{"formula": "decomposition of C2H5* into C2H4* and H* over Ni/Si-terminated NiSi(010) (lattice constants ordered b < a < c)", "xc": "r²SCAN+rVV10//rev-vdW-DF2", "remark": "not checked against measurements", "reaction energy at infinite separation of the adsorbed species [eV]": -0.63}
{"formula": "decomposition of surface-bound C2H5 to surface-bound C2H4 and hydrogen adatom on Ru(0001)", "xc": "optB88-vdW//rev-vdW-DF2", "remark": "not checked against measurements", "reaction energy at infinite separation of the adsorbed species [eV]": -0.34}
{"formula": "Mo(NH)(OH)* decomposition to Mo(OH)N* + H* over Mo/N-terminated β-Mo2N(001)", "xc": "RPBE//rev-vdW-DF2", "remark": "this method puts whole depositions too far uphill", "reaction energy at infinite separation of the adsorbed species [eV]": 0.21}
{"formula": "W (110), bare", "case": "reaction ZrCl4 → ZrCl3* + Cl* at a full inhibitor layer of aniline (bound by aniline → C6H6N* + ½ H2; 2.0 per nm²), 1.48 nm² periodic slab model", "xc": "r²SCAN+rVV10", "remark": "not checked against measurements; other bonds change too; the reference layer relaxed to a lower form", "reaction energy from the separated reactants to the adsorbed products [eV]": -2.33}
{"formula": "the reaction CH3CH2CH3* → CH3CH2CH2* + H* on Al/Sc-terminated Al3Sc(111)", "xc": "optB88-vdW//rev-vdW-DF2", "remark": "not checked against measurements", "reaction energy at infinite separation of the adsorbed species [eV]": 0.12}
{"formula": "SiOCH model surface of methylated a-SiO2 (2.8 Si-CH3/nm², 1.4 OH/nm²)", "case": "reaction OH* + iPrOH → OiPr* + H2O (iPrOH = isopropanol), 1.45 nm² periodic slab model", "xc": "HSE06-D3(BJ)//r²SCAN+rVV10", "remark": "not checked against measurements; one patch of a glass that a learned potential made; the slab may have a lower form", "reaction energy from the separated reactants to the adsorbed products [eV]": -0.57, "ΔE_rxn (separated reactants → separated products) [eV]": -0.32, "E_des of the gaseous product [eV]": 0.25}
{"formula": "Ge(001)-2×1:H with one P substituent at the partner site of the first atom's dimer", "case": "reaction H* + H* → H2(g) (recombinative desorption) at neighbouring atoms of two dimers in one row (Ge-H and Ge-H), P with no H attached, in-plane cell area 2.56 nm2", "xc": "RPBE//r²SCAN+rVV10", "remark": "not checked against measurements", "energy of reaction to the separated products [eV]": 0.94, "reaction energy ΔE before by-product desorption, products adsorbed [eV]": 0.96, "desorption energy of the gas-phase product [eV]": -0.03}
{"formula": "Si2Cl6* decomposition to 2 SiCl3* over Si-terminated PtSi(011) in the b < a < c axis convention", "xc": "rev-vdW-DF2", "remark": "not checked against measurements", "reaction energy at infinite separation of the adsorbed species [eV]": -1.73}
{"formula": "elementary step *SiH2I → *SiH2 + *I on tetragonal-phase MoSi2(110) with mixed Mo/Si termination", "xc": "rev-vdW-DF2", "remark": "not checked against measurements", "reaction energy at infinite separation of the adsorbed species [eV]": -0.40}
{"formula": "H-covered Ge(001)-2×1, with one Sb atom as the first atom's partner in its dimer", "case": "reaction H* + H* → H2(g) (recombinative desorption) at neighbouring atoms of two dimers in one row (Ge-H and Ge-H), no H on Sb, 2.56 nm² cell", "xc": "RPBE//r²SCAN+rVV10", "remark": "not checked against measurements", "energy of reaction to the separated products [eV]": 1.01, "reaction energy ΔE before by-product desorption, products adsorbed [eV]": 1.04, "desorption energy of the gas-phase product [eV]": -0.03}
{"formula": "Al(CH3)2F* → Al(CH3)F* + CH3* on Al-terminated Al3Ta(110)", "xc": "optB88-vdW//rev-vdW-DF2", "remark": "this method puts whole depositions too far uphill", "reaction energy at infinite separation of the adsorbed species [eV]": 0.25}
{"formula": "reaction SiOC(CH3)(CHC(CH3)(O))* → acac* + Si* on Si-terminated CoSi2(111)", "case": "acac: acetylacetonate", "xc": "RPBE//rev-vdW-DF2", "remark": "not checked against measurements", "reaction energy at infinite separation of the adsorbed species [eV]": 0.41}
{"formula": "Si(100)-(2×1) with H-Si-Si-H surface dimers (one H per dimer atom)", "case": "reaction Si-H* + HfCp2Me2 → Si-Me* + HfH(C5H5)2Me (HfCp2Me2 = bis(cyclopentadienyl)dimethylhafnium), 1.18 nm² periodic slab model", "xc": "rev-vdW-DF2//r²SCAN+rVV10", "remark": "not checked against measurements", "reaction energy from the separated reactants to the adsorbed products [eV]": -0.65, "ΔE_rxn (separated reactants → separated products) [eV]": -0.18, "E_des of the gaseous product [eV]": 0.47}
{"formula": "splitting of CCH2CH2CCCHCHC* into co-products CCH2CH2C* and CCHCHC* on the (111) face of iridium", "xc": "optB88-vdW//rev-vdW-DF2", "remark": "not checked against measurements", "reaction energy at infinite separation of the adsorbed species [eV]": -0.17}
{"formula": "reaction Al(acac)(CH3)2* → Al(CH3)2* + acac* on Rh(111)", "case": "acac: acetylacetonate", "xc": "rev-vdW-DF2", "remark": "this method puts whole depositions too far uphill; a bond is so stretched that an adsorbate may be little more than its pieces", "reaction energy at infinite separation of the adsorbed species [eV]": 0.85}
{"formula": "surface reaction CH3N_ads → CH3_ads + N_ads on C54-type TiSi2(131) terminated by both Si and Ti atoms (axis convention a < b < c)", "xc": "RPBE//rev-vdW-DF2", "remark": "not checked against measurements", "reaction energy at infinite separation of the adsorbed species [eV]": -0.16}
{"formula": "organosilicate glass (SiCOH) with two methyl groups to three Si (modelled as Si27C18O45H54)", "case": "reaction Si-CH3 + HF → Si-F + CH4 of one molecule with one Si-CH3 bond, at one 1.83 Å bond picked for a low transition state, with the attacked Si bonded to 3 O and 1 C, and the leaving C to 3 H and 1 Si at angles of 110°, 111° and 113° to the bond", "xc": "rev-vdW-DF2 on r²SCAN+rVV10 geometries", "remark": "the same calculation in r2SCAN+rVV10 missed its lab check on reaction energies; the glass is a bond-switching model", "E(reacted glass) + E(gas-phase by-product) − E(pristine glass) − E(gas-phase reactant) [eV]": -1.40}
{"formula": "CH3OH* → CH3O* + H* on Mo(110) precovered with 6.2 Br/nm²", "case": "periodic surface cell of 1.12 square nanometres", "xc": "RPBE//rev-vdW-DF2", "remark": "not checked against measurements", "reaction energy at infinite separation of the adsorbed species [eV]": -1.11}
{"formula": "reaction Co(iPr-amd)2* + H* → Co(iPr-amd)* + HiPr-amd* on Al/Co-terminated CoAl(110)", "case": "HiPr-amd: N,N'-diisopropylacetamidine, iPr-amd: N,N'-diisopropylacetamidinate", "xc": "r²SCAN+rVV10//rev-vdW-DF2", "remark": "this method puts whole depositions too far uphill; the energy of spin polarization is rev-vdW-DF2's; the program warned about an electronic state; the slab's lower magnetic state isn't used", "reaction energy at infinite separation of the adsorbed species [eV]": -0.82}
{"formula": "glassy Si3N4", "case": "reaction Si-N + HCl → Si-Cl + H-N of one molecule with one Si-N bond, at a typical 1.68 Å bond making Si–N–Si angles of 126° and 137°, target Si bonded to 4 N, leaving N to 3 Si", "xc": "rev-vdW-DF2 on r²SCAN+rVV10 geometries", "remark": "the same calculation in r2SCAN+rVV10 missed its lab check on reaction energies; a learned potential made the glass; other bonds change too; the molecule splits at another bond first; the attacked bond doesn't fully break", "reaction energy relative to the gas-phase molecule and the pristine glass (negative = exothermic) [eV]": 3.39}
{"formula": "monoclinic HfO2(-111) with hydroxyl coverages of 2.3 OH/nm² (terminal) and 2.3 OH/nm² (bridging)", "case": "reaction O-H* + HfBr4 → O-HfBr3* + HBr (first ligand exchange), 1.31 nm² simulation cell", "xc": "rev-vdW-DF2//r²SCAN+rVV10", "remark": "not checked against measurements; other bonds change too", "ΔE_rxn from the separated reactants to the separated products [eV]": -1.49, "reaction energy from separated reactants to adsorbed products, before desorption [eV]": -2.06, "desorption energy of the gas-phase product [eV]": 0.58}
{"formula": "formation of surface-bound cyclopentadiene and H* from cyclo[CH2CH2CHCHCH]* on HfN(100) terminated by both hafnium and nitrogen", "xc": "optB88-vdW//rev-vdW-DF2", "remark": "not checked against measurements; the program warned about an electronic state", "reaction energy at infinite separation of the adsorbed species [eV]": -0.12}
{"formula": "bare TiN(100)", "case": "reaction RuO4 → RuO3* + O* at a full inhibitor layer of pivalic acid (bound by tBuCOOH → C5H9O2* + ½ H2; 3.9 per nm²), 1.78 nm² cell", "xc": "rev-vdW-DF2//r²SCAN+rVV10", "remark": "not checked against measurements; the reference layer relaxed to a lower form", "reaction energy from the separated reactants to the adsorbed products [eV]": -2.38}
{"formula": "amorphous Si2N2O", "case": "reaction Si-N + HF → Si-F + H-N of one molecule with one Si-N bond, at one 1.73 Å bond picked for a low transition state, with the attacked Si bonded to 3 O and 1 N, and the leaving N to 3 Si at angles of 116° and 123° to the bond", "xc": "PBE0-D3(BJ) on r²SCAN+rVV10 geometries", "remark": "the same calculation in r2SCAN+rVV10 missed its lab check on reaction energies; a learned potential made the glass; the attacked bond doesn't fully break", "reaction energy relative to the gas-phase molecule and the pristine glass (negative = exothermic) [eV]": -0.35}
{"formula": "reaction SiHI* → SiI* + H* on Si-terminated ZrSi2(021) (axes c < a < b)", "xc": "r²SCAN+rVV10//rev-vdW-DF2", "remark": "not checked against measurements", "reaction energy at infinite separation of the adsorbed species [eV]": -0.67}
{"formula": "the reaction CHOH* → CH* + OH* on Cu(111)", "xc": "rev-vdW-DF2", "remark": "not checked against measurements", "reaction energy at infinite separation of the adsorbed species [eV]": -0.14}
{"formula": "hydroxylated wurtzite ZnO(0001), with 5.6 bridging OH per nm²", "case": "reaction OH* + EtSH → SEt* + H2O (surface group's replacement), 1.08 nm² cell", "xc": "rev-vdW-DF2//r²SCAN+rVV10", "remark": "not checked against measurements; the polar slab has an unscreened field; the product isn't quite the equation's", "ΔE_rxn from the separated reactants to the separated products [eV]": -0.64, "reaction energy from separated reactants to adsorbed products, before desorption [eV]": -1.63, "desorption energy of the gas-phase product [eV]": 0.99}
{"formula": "Co (0001), bare", "case": "reaction Ru(tmm)(CO)3 → C7H5O3Ru* + H* (by C-H scission; Ru(tmm)(CO)3 = tricarbonyl(trimethylenemethane)ruthenium) at a full inhibitor layer of (dimethylamino)trimethylsilane (bound by SiMe3(NMe2) → SiC5H14N* + ½ H2; 2.0 per nm²), 1.47 nm² periodic slab model", "xc": "rev-vdW-DF2//r²SCAN+rVV10", "remark": "not checked against measurements; the inhibitors move aside, over an unknown barrier", "reaction energy from the separated reactants to the adsorbed products [eV]": -1.74}
{"formula": "glassy Al2O3", "case": "reaction Al-O + NH3 → Al-NH2 + H-O of one molecule with one Al-O bond, attack on the Al of an AlO5 unit at one 1.83 Å bond chosen for a low saddle point, leaving O shared by 3 Al at 118° and 148° to that bond", "xc": "rev-vdW-DF2 on r²SCAN+rVV10 geometries", "remark": "the same calculation in r2SCAN+rVV10 missed its lab check on reaction energies; a learned potential made the glass; other bonds change too; the search is unsure in glasses with a metal; includes a lasting rearrangement of the glass", "reaction energy relative to the gas-phase molecule and the pristine glass (negative = exothermic) [eV]": 0.24}
{"formula": "the reaction C2H4* → CH2CH* + H* on Si-terminated Mo5Si3(110)", "xc": "optB88-vdW//rev-vdW-DF2", "remark": "not checked against measurements", "reaction energy at infinite separation of the adsorbed species [eV]": 0.19}
{"formula": "C2H4(ads) → CH2CH(ads) + H(ads) on Al-terminated γ-TiAl(110)", "xc": "r²SCAN+rVV10//rev-vdW-DF2", "remark": "not checked against measurements; the slab's lower magnetic state isn't used", "reaction energy at infinite separation of the adsorbed species [eV]": -0.72}
{"formula": "otherwise H-terminated Si(001)-(2×1)", "case": "reaction GeCl2(g) → GeCl2* (addition to dangling bonds; the Ge atom bridges the two sites) at the two atoms of one dimer (bare Ge and bare Ge), 2.36 nm² simulation cell", "xc": "HSE06-D3(BJ)//r²SCAN+rVV10", "remark": "not checked against measurements", "reaction energy from separated reactants to product [eV]": -1.62}